Calculated properties

According to r2SCAN + Landauer transport, interstitial O at the asymmetric 52.2° grain boundary (3 -4 0)/(2 -11 10) (Σ75) in fcc Cu (site ranked 2 of 96 from the most stable by a learned potential, 1.04 solute atoms per nm²) (remark: this method missed its lab check on pure metals' clean boundaries) has a ΔγGB (specific resistance change from the clean GB) of 0.109 fΩ m², a resistance–area product (RA) of 0.305 fΩ m², an average probability of electron reflection of 26.3 % and a Landauer conductance per unit area of 0.8611 ×10¹⁵ S/m².
According to PBEsol + Landauer transport, an C guest atom in an interstitial hole of the asymmetric 70° (10 -6 -4 1)/(8 -6 -2 -9) grain boundary of A3 (hcp) Ru (94 sites prescreened with a machine-learned potential, this one at rank 59 from the most stable, 0.99 solute atoms per square nanometre) (remark: the same calculation in r2SCAN missed its lab check on pure metals' clean boundaries) has a ΔγGB (specific resistance change from the clean GB) of 0.112 fΩ m², a resistance–area product (RA) of 0.875 fΩ m², a 1 − T̄ for electrons incident from the (10 -6 -4 1) grain (T̄ = mean transmission probability) of 55.2 %, a 1 − T̄ for electrons incident from the (8 -6 -2 -9) grain (T̄ = mean transmission probability) of 60.6 % and a Landauer conductance per unit area of 0.6615 ×10¹⁵ S/m².
At the r2SCAN + Landauer transport level, N solute at an asymmetric Σ75 (3 -4 0)/(2 -11 10) boundary (θ = 52.2°) in BCC Mo (energetically lowest configuration sampled, 5.37 solute atoms per square nanometre) (remark: this method missed its lab check on pure metals' clean boundaries) shows a ΔγGB (specific resistance change from the clean GB) of 0.217 fΩ m², a resistance–area product (RA) of 1.16 fΩ m², a 1 − T̄ for electrons incident from the (3 -4 0) grain (T̄ = mean transmission probability) of 58.1 %, a 1 − T̄ for electrons incident from the (2 -11 10) grain (T̄ = mean transmission probability) of 57.4 % and a Landauer conductance per unit area of 0.4973 ×10¹⁵ S/m².
At the PBEsol + Landauer transport level, F at the Σ9 (221)[1-10] symmetric tilt grain boundary in fcc Rh (taking the place of rhodium atoms, 1.15 solute atoms per square nanometre) (remark: the same calculation in r2SCAN missed its lab check on pure metals' clean boundaries; may not be converged) shows a ΔγGB (specific resistance change from the clean GB) of 0.029 fΩ m², a resistance–area product (RA) of 0.436 fΩ m², an average probability of electron reflection of 49.5 % and a Landauer conductance per unit area of 1.135 ×10¹⁵ S/m².
According to r2SCAN + Landauer transport, W substituting for Al at the Σ5 (310)[001] symmetric tilt grain boundary in CsCl-type RuAl (1.18 solute atoms per nm²) (remark: this method missed its lab check on pure metals' clean boundaries; the solute hardly binds there; the solute's site lies off the boundary plane; may not be converged) has a ΔγGB (specific resistance change from the clean GB) of 0.030 fΩ m², a resistance–area product (RA) of 2.43 fΩ m², an average probability of electron reflection of 76.0 % and a Landauer conductance per unit area of 0.3133 ×10¹⁵ S/m².
According to LAK + Landauer transport, B_Si substitution at the Σ11 (113)[1-10] STGB in CaF2-type CoSi₂ (areal solute density 1.07 atoms/nm²) (remark: the same calculation in r2SCAN missed its lab check on pure metals' clean boundaries; may not be converged) has a ΔγGB (specific resistance change from the clean GB) of -0.2 fΩ m², a resistance–area product (RA) of 1.87 fΩ m², an average probability of electron reflection of 59.7 % and a Landauer conductance per unit area of 0.3200 ×10¹⁵ S/m².
According to r2SCAN + Landauer transport, Cl-doped Σ5 (310)[001] symmetric tilt grain boundary in fcc Ir (taking the place of iridium atoms, 4.28 solute atoms per square nanometre) (remark: this method missed its lab check on pure metals' clean boundaries; the solute changed the boundary's structure; the functionals differ widely on the added resistance; may not be converged) has a ΔγGB (specific resistance change from the clean GB) of 0.148 fΩ m², a resistance–area product (RA) of 0.937 fΩ m², an average probability of electron reflection of 65.7 % and a Landauer conductance per unit area of 0.7013 ×10¹⁵ S/m².
According to PBEsol + Landauer transport, Cu occupying Mo sites at a symmetric tilt boundary in C11b MoSi₂ (boundary plane (112), tilt axis [1-10]) (areal solute density 2.44 atoms/nm²) (remark: the same calculation in r2SCAN missed its lab check on pure metals' clean boundaries; the functionals differ widely on the added resistance; may not be converged; sensitive to the cell, as the crystal has few channels) has a ΔγGB (specific resistance change from the clean GB) of 3.2 fΩ m², a resistance–area product (RA) of 16.9 fΩ m², an average probability of electron reflection of 71.0 % and a Landauer conductance per unit area of 0.04192 ×10¹⁵ S/m².
According to r2SCAN + Landauer transport, a CsCl-type NiAl bicrystal with Cu-for-Ni substitution at its Σ5 (310)[001] symmetric tilt boundary (areal solute density 3.86 atoms/nm²) (remark: this method missed its lab check on pure metals' clean boundaries; may not be converged) has a ΔγGB (specific resistance change from the clean GB) of 0.024 fΩ m², a resistance–area product (RA) of 0.599 fΩ m², an average probability of electron reflection of 37.5 % and a Landauer conductance per unit area of 0.6262 ×10¹⁵ S/m².
At the PBEsol + Landauer transport level, interstitial C at the Σ3 (112)[1-10] symmetric tilt grain boundary in L12 Al3Sc (areal solute density 1.22 atoms/nm²) (remark: the same calculation in r2SCAN missed its lab check on pure metals' clean boundaries; may not be converged) shows a ΔγGB (specific resistance change from the clean GB) of 0.12 fΩ m², a resistance–area product (RA) of 1.86 fΩ m², an average probability of electron reflection of 51.2 % and a Landauer conductance per unit area of 0.2755 ×10¹⁵ S/m².